transition state of the gas-phase ligand exchange Rh(Me-amd)(CO)2 + Zn(C2H5)2 → Rh(C2H5)(CO)2 + Zn(Me-amd)(C2H5), singlet path; Me-amd: N,N'-dimethylacetamidinate by ωB97X-D3(BJ) => length of the developing zinc–nitrogen bond 2.15 Å, Mayer bond index for the forming Zn-N bond 0.23